Simulation summary

Crystal; Symmetry; System; Theory; Remark; Result
ErHgSn; P63/mmc; (10-13)-oriented surface; r2SCAN meta-GGA; -; specific surface energy 0.87 J m-2
BaGdO3; R-3c; -; r2SCAN meta-GGA; -; ΔEf -2.94 eV/atom
BeGe3O7; Cmcm; -; r2SCAN meta-GGA; -; ε_elec from r2SCAN 3.55
BaAcGaTiO6; F-43m; -; r2SCANh; without LO-TO splitting; highest-frequency Γ mode without LO–TO splitting 767 cm^-1
HfSnS2; P63/mmc; -; r2SCAN+rVV10; -; ΔEf -1.20 eV/atom
SrCaNb2O6; Pmn21; -; r2SCAN meta-GGA; -; V/N 12.7 A^3/atom
NaAc3GeTe3; Pm-3m; -; Boltzmann transport at a constant relaxation time (r2SCAN's bands fitted to HSE06's, with spin-orbit coupling); -; "thermopower of the undoped material at room temperature -12 μV K⁻¹; transport effective mass of electrons for n = 10²⁰ cm⁻³ at room temperature 0.25 m₀; thermopower at room temperature for electron doping of 10²⁰ cm⁻³ within the constant scattering time approximation -56 μV K⁻¹; transport effective mass of holes for p = 10²⁰ cm⁻³ at room temperature 0.26 m₀; p-type Seebeck coefficient S (CRTA, p = 10²⁰ cm⁻³, T = 300 K) 57 μV K⁻¹; Fermi surface complexity factor at room temperature for an electron concentration of 10²⁰ cm⁻³ 2.2"
MgCuSi; P63/mmc; -; r2SCAN meta-GGA; -; "G 44 GPa; modulus of elasticity 113 GPa"
Ti2NbHgB4; P-6m2; -; DFT (PBEsol); -; magnetization M 0.00 μB per atom
PtZn4; I4/m; (110)-oriented surface; r2SCAN meta-GGA; -; workfunction 3.56 eV
NiCu3Zn2; P4/mmm; -; revTPSS; -; ΔEf -0.12 eV/atom
Ti3NbC3N; P4/mmm; -; r2SCAN meta-GGA; -; "mass per unit volume 5.79 g cm⁻³; cohesive energy Ec 7.17 eV/atom; D(EF) 0.278 per eV per atom"
LiAlSiS4; I-4; -; r2SCAN+rVV10; -; K0 39 GPa
KV4O10F; Cm; -; r2SCAN meta-GGA; -; magnetization M 0.00 μB per atom
LaSnF; P4/nmm; -; r2SCAN meta-GGA; -; "ratio of the second-largest to the largest principal plasma energy 1; flat-surface solar absorptance 49 %; light transmittance τv of a layer of thickness 10 nm under daylight illumination 46 %; plasmonic quality factor −ε1/ε2 at 633 nm 0.00; reflectance at 633 nm 42 %; reflectance difference between polarizations at 633 nm 8 points"
Cu2Hg3SiS6; P212121; -; r2SCAN meta-GGA; -; theoretical energy gap 0.84 eV
Y3Ge5; Fdd2; -; r2SCAN, with independent particles; -; "extinction coefficient k of the film at 193 nm 2.43; real part of the film's complex refractive index at 193 nm 1.30; thickness for OD 3 at 193 nm 45 nm"
kagome CoSn; -; -; r2SCAN meta-GGA; -; V/N 17.1 A^3/atom
delta-tungstic oxide; -; -; r2SCAN+U; without LO-TO splitting; highest-frequency Γ mode without LO–TO splitting 1074 cm^-1
HgS (mercuric sulfide); C2/c; -; r2SCAN+rVV10; -; "G 14 GPa; modulus of elasticity 36 GPa"
TaNbC2; P63/mmc; (10-10) surface; r2SCAN meta-GGA; -; workfunction 3.43 eV
Cs2Te2S; P21; (011)-oriented surface; r2SCAN+rVV10; -; specific surface energy 0.24 J m-2
KCa3Al3Ge3O14; Cm; gap: G0W0; the Bethe-Salpeter equation (on r2SCAN's bands, from G0W0's gap); -; theoretical lowest dipole-allowed excitonic transition energy (using the G_0W_0 gap) 5.71 eV
TlNpO4; P21/c; -; r2SCAN meta-GGA; -; "G 23 GPa; modulus of elasticity 58 GPa"
Ta2Zn3Al14Si; C2/m; -; r2SCAN meta-GGA; -; V/N 15.7 A^3/atom
VNiH3; Cmcm; -; r2SCAN meta-GGA; -; "root mean square Fermi velocity 1.47 10⁵ m/s; plasma energy along the a direction 1.91 eV; unscreened plasma frequency along b 1.90 eV; plasma frequency for light polarized along c 1.59 eV"
Mo4TcSiB2; I4/mcm; -; DFT-LDA; -; K0 308 GPa
NaMg2Bi2; C2/m; -; DFT-LDA; -; K0 28 GPa
MgTa2O4; Pnnm; -; HSE06 hybrid DFT; -; theoretical energy gap 2.36 eV
TiNBr; P4/nmm; -; r2SCAN+rVV10; -; K0 40 GPa
InHf6N4; R-3m; (01-18)-oriented surface; DFT (PBEsol); -; workfunction 3.37 eV
BaCd2Zn2Se5; P-4m2; -; r2SCAN+rVV10; -; "mass per unit volume 5.61 g cm⁻³; energy relative to the most stable decomposition products 43 meV per atom; cohesive energy Ec 3.24 eV/atom"